Within GGA-PBEsol, C diffusion along the Σ5 (001) twist grain boundary in fcc Ir (remark: the same calculation in r2SCAN missed its lab check) is found to have an energy of the segregated solute minus that at its most stable site in bulk Ir of -1.06 eV.

Within r²SCAN, the (Si_C + O_i) complex in 4H-carborundum (on the quasi-cubic site of C, net spin 1 μB at charge +3 and 0 μB at charge +2) (remark: one charge is never the lowest (negative U); one charge would lose its carrier to a band; such values missed their lab check) is found to have a reorganisation energy λ for q = +3, starting at the q = +2 equilibrium geometry of 0.43 eV, a Huang–Rhys factor in charge state +3, starting from the geometry of charge state +2 of 9.3, a ħω_eff, charge state q = +3, along the +3/+2 configuration coordinate of 40 meV, a reorganisation energy λ for q = +2, starting at the q = +3 equilibrium geometry of 0.51 eV, a Huang–Rhys factor in charge state +2, starting from the geometry of charge state +3 of 10 and a ħω_eff, charge state q = +2, along the +3/+2 configuration coordinate of 43 meV.

Within r2SCAN ΔSCF, the O atom (of those within 4 Å) whose 1s level changes most at interstitial H (charge -1) in amorphous oxide of Ga and Zn in the atomic ratio 1:2 (remark: not checked against measurements; a learned potential made the glass; without the cell's charged background, about 0.2 eV higher per unit of positive charge; some sites include a lasting rearrangement of the glass; most sites probably have a lower form) is found to have an O 1s BE shift vs. the defect-free film's O mean (average of 29 sites) of -0.29 eV, a minimum ΔEB(O 1s) over 29 sites, referenced to the mean for O in the defect-free film of -1.24 eV, a highest O 1s core-level shift among 29 sites, relative to the mean O 1s binding energy of the defect-free film of 0.56 eV, a mean core-level binding-energy shift ΔEB of O 1s (6 sites bonded to 2 Ga and 1 Zn, zero at the O average of the defect-free film) of -0.22 eV, a mean core-level binding-energy shift ΔEB of O 1s (8 sites bonded to 1 Ga and 2 Zn, zero at the O average of the defect-free film) of -0.38 eV and a mean core-level binding-energy shift ΔEB of O 1s (6 sites bonded to 1 Ga and 3 Zn, zero at the O average of the defect-free film) of -0.09 eV.

Within HISS, the (Zr_Si + Zr_Si) complex in α-quartz silicon(IV) oxide (net spin 1 μB at charge +1 and 0 μB at charge 0) (remark: it has rearranged away from the named sites; the pair isn't bound at some charges) is found to have a configuration-coordinate difference ΔQ between the q = +1 and q = 0 equilibrium geometries of 8.54 amu^½ Å and a largest single-atom relaxation between charge states +1 and 0 of 0.63 Å.

Within r²SCAN, antimony diffusing interstitially in hexagonal zirconium boride (P6/mmm) (remark: not checked against measurements) is found to have an activation energy for migration within the (001) plane of 3.30 eV, an upper limit on the migration energy for diffusion in all three dimensions of 6.08 eV, an energy of the true interstitial relative to the lowest-energy configuration, in which it occupies a host site of 3.58 eV and a migration barrier for purely interstitial diffusion, without occupying a host lattice site of 2.87 eV.

Within HSE06 on r2SCAN geometries, an O atom (bonded to 2 In and 2 Zn; 2.67 Å from the defect) at interstitial H (charge -1; as H on metal; nearest metals Zn at 1.7 Å, In at 2.0 Å, Zn at 2.7 Å, In at 2.8 Å and Zn at 2.9 Å) in amorphous oxide of In and Zn in the atomic ratio 1:2 (remark: such values missed their lab check; a learned potential made the glass; usually not the lowest form at this charge; includes a lasting rearrangement of the glass) is found to have a ¹⁷O quadrupolar coupling constant C_Q of -4.21 MHz.

outward sulfur transport at the (110)-oriented tantalum surface (1.6 S atoms/nm², from its most stable site up to 2.15 Å deep to that on the surface) was studied in BEEF-vdW + harmonic transition-state theory on rescaled rev-vdW-DF2 geometries and vibrations (remark: not checked against measurements; a host atom moved far off its site; the saddle leads to a state with a displaced host atom), where its log10 k (k in s⁻¹) at 200 °C equals 10.8, its log10 k (k in s⁻¹) at 300 °C equals 11.2 and its log10 k (k in s⁻¹) at 400 °C equals 11.4.

Within DD-PBE0 on HSE06 geometries, the (Ca_Al + V_Al) complex in corundum (aluminum(III) oxide) (charge -3, spin 1/2, about C1 symmetry, nucleus: Al with 6 O at 1.83 to 1.98 Å, 1.83 Å from the atom with the most spin) is found to have an aluminum-27 nuclear quadrupole coupling eQV_zz/h of -4.69 MHz and a ∫(ρ↑ − ρ↓) dV over the atom's Voronoi cell of -0.008 electrons.

the gas-phase insertion RhCl(CO)2 + GeH2 → Rh(GeH2Cl)(CO)2 was studied in ωB97X-D3(BJ) (remark: the bond is only partly broken in the product), where its q_Hirshfeld(Rh) in the product equals 0.07 e and its q_Hirshfeld(Ge) in the product equals 0.20 e.

Within HSE, the F_i defect in cubic diindium trioxide (net spin 1 μB at charge 0 and 0 μB at charge -1) is found to have a configuration-coordinate difference ΔQ between the q = 0 and q = -1 equilibrium geometries of 5.68 amu^½ Å and a largest single-atom relaxation between charge states 0 and -1 of 0.69 Å.

A vacancy of N in h-BN (P63/mmc) (net spin 1 μB at charge 0 and 0 μB at charge -1) was studied in r²SCAN (remark: this method missed its lab check), where its (0/-) charge transition level above the VBM equals 3.76 eV and its (0/-) charge transition level below the CBM equals 1.03 eV.

Within RPBE//r2SCAN+rVV10, the reaction CuCl(PMe3)* + PMe3(g) → CuCl(PMe3)2* at a top Cu atom (originally bonded to 1 O) on Cu2O (111) surface, no adsorbates (1.24 nm² cell) (remark: not checked against measurements; a state may be metastable; its electronic state is in doubt) is found to have a reaction energy of the ligand uptake step of 0.20 eV.

Within optB88-vdW//rev-vdW-DF2, the dissociation of adsorbed CCCHO into adsorbed CCCO and H on Rh(100) (remark: not checked against measurements) is found to have a ΔEr (each adsorbed species calculated separately) of 0.10 eV.

Within r2SCAN+rVV10 with HSE06 band edges, the Ce_In defect in zinc-blende indium monophosphide (remark: less sure for a partly filled d or f shell; not checked against measurements) is found to have a (+/0) charge transition level above the VBM of 0.26 eV and a (+/0) charge transition level below the CBM of 1.16 eV.

Within r²SCAN, H_O in a-InNbO (In:Nb = 5:1) (remark: a learned potential made the glass; not checked against measurements; the RPA puts such levels lower in energy; single trapped electrons weren't searched, and may be lower in hybrids; some of its traps are shallow in r2SCAN, and may ionise in a larger cell) is found to have a spread (1σ) of the +1/-1 defect transition level over sites of 0.29 eV and a SD of the (+1/-1) CTL over sites, with any downhill hop taken in both charge states of 0.27 eV.

Within optB88-vdW//rev-vdW-DF2, CH3O adsorbed on Ru(0001) precovered with 5.9 CO per nm² (1.02 nm² cell) (remark: the same calculation in rev-vdW-DF2 missed its lab check on clean surfaces) is found to have a formation energy relative to CH4(g), H2O(g) and H2(g) of 0.16 eV and a ΔE_ads relative to the clean surface (positive = weaker adsorption) of -0.11 eV.

Within r2SCAN on r2SCAN+rVV10 geometries, a surface Ta atom (bonded to 5 N, and to N of the adsorbate; 0.5 Å below the adsorbate-free surface's top heavy atom; one of 2 alike) beside intact adsorbed Sn(NMe2)4 on bare cubic TaN(100), distorted (coverage 0.65 per nm²) (remark: the thin slab distorts; the surface is metastable, as it has a lower form; at best metastable, as a reacted form is lower) is found to have a ground-state q_Bader(Ta) of 1.81 e, a final-state partial charge on Ta from Bader analysis, including the charge of the core hole of 1.30 e and a range of initial-state Ta 4f7/2 core-level shifts among like atoms (max − min) of 0.08 eV.

Within DD-PBE0 on HSE06 geometries, the (Ag_Zn + N_O) complex in zincite (zinc monoxide) (charge +2, spin 1, about Cs symmetry) (remark: such values missed their lab check; not corrected for spin contamination) is found to have a spin-spin contribution to the zero-field splitting D of 29125 MHz and an absolute value of the rhombic ZFS parameter E (spin-spin part) of 411 MHz.

An O atom (bonded to 2 In and 1 Ga; 2.84 Å from the defect) at interstitial H (charge -1; as H on metal; nearest metals Zn at 1.7 Å, In at 1.8 Å, Ga at 2.8 Å, In at 3.3 Å and In at 3.4 Å) in amorphous phase of In-Ga-Zn-O with 4:1:1 cation stoichiometry was studied in HSE06 on r2SCAN geometries (remark: such values missed their lab check; a learned potential made the glass; usually not the lowest form at this charge), where its ¹⁷O quadrupolar coupling constant C_Q equals 4.95 MHz.

An O atom (bonded to 1 Ga and 2 Zn; 2.89 Å from the defect) at an O vacancy (charge +2; the missing O was bonded to 3 Ga; nearest metals Ga at 2.7 Å, Ga at 2.7 Å, Ga at 3.3 Å, Zn at 3.3 Å and Ga at 3.3 Å) in amorphous oxide of Ga and Zn in the atomic ratio 2:1 was studied in r²SCAN (remark: such values missed their lab check; a learned potential made the glass), where its ¹⁷O quadrupolar coupling constant C_Q equals 4.74 MHz and its quadrupolar asymmetry parameter ηQ equals 0.89.

An In atom (neighbours O at 2.10, 2.21, 2.23, 2.35 and 2.40 Å; H at 1.81 Å; nearest metal Zn at 2.95 Å; 1.81 Å from the defect) at an O vacancy with one H 2.2 Å away (charge -1; as H on metal; the missing O was bonded to 2 In and 1 Zn; the metals nearest to the vacant site are In at 1.6 Å, Zn at 1.7 Å, In at 2.4 Å, Ga at 3.3 Å and In at 3.5 Å) in amorphous In-Ga-Zn oxide (In:Ga:Zn = 3:1:1) was studied in r²SCAN (remark: not checked against measurements; a learned potential made the glass; it may ionize in a larger cell; metals trap two of the electrons, and in HSE06 such forms are almost never as stable as charge +1; without the cell's charged background, about 0.2 eV higher per unit of positive charge; with the core hole its sign may differ), where its In 1s binding energy shift in the initial-state approximation, relative to the In mean in the pristine film equals 0.14 eV and its initial-state chemical shift of the In 1s XPS binding energy from the same atom's defect-free value equals -0.14 eV.

Within GGA-PBEsol, the band of the wag of CH2 bonded to C and N (mixed with the umbrella of CH3 bonded to C; 3 modes per cell) at the reacting site after the step N-H* + Hf(NEtMe)4 → N-Hf(NEtMe)3* + HNEtMe on Si(100)-2×1 saturated with one NH2 and one H per dimer (NH2 groups aligned on one side of the row) (1.2 nm² cell) (remark: not checked against measurements; the product may have lower forms) is found to have a per-cell infrared absorption intensity for light polarized normal to the surface of 2.4 km/mol.

Within r2SCAN molecular dynamics, the recoil ejection of Hf from the surface of hydroxylated m-HfO2(-111) (terminal OH 2.3 nm⁻², bridging OH 2.3 nm⁻²) (kick along the outward normal to the Hf atom, which has 6 Hf-O bonds to the surface and lies 2.28 Å below the highest atom, 1.31 nm² cell at 0 K, one trajectory after a recoil of 22.24 eV, the departing fragment being the kicked atoms with any ligands that hung on them, less any that have broken away) (remark: may be off, as the trajectory didn't conserve energy well) is found to have a normal kinetic energy of the departing fragment at 11.8 fs of 19.94 eV, a normal kinetic energy of the departing fragment at 22.3 fs of 16.39 eV, a normal kinetic energy of the departing fragment at 34.3 fs of 12.65 eV, a normal kinetic energy of the departing fragment at 49.3 fs of 9.21 eV, a normal kinetic energy of the departing fragment at 65.8 fs of 7.75 eV and a normal kinetic energy of the departing fragment at 85.3 fs of 4.81 eV.

Within r2SCAN+rVV10, the etch step (*N)2(*NH)Si(CF3) + HF(g) → (*N)2(*NH)SiF + CHF3(g) (HF replacing CF3) on β-Si3N4(0001) with 6.0 × 10¹⁴ NH2/cm² and 6.0 × 10¹⁴ NH/cm² (1.50 nm² cell) is found to have a position of the slab's highest filled level prior to reaction, with the vacuum level set to zero of -4.63 eV, a slab conduction band minimum (CBM) including surface states, relative to vacuum, before reaction of -0.63 eV and a dipole change Δμ per cell along the outward surface normal (TS minus starting surface) of -0.62 e Å.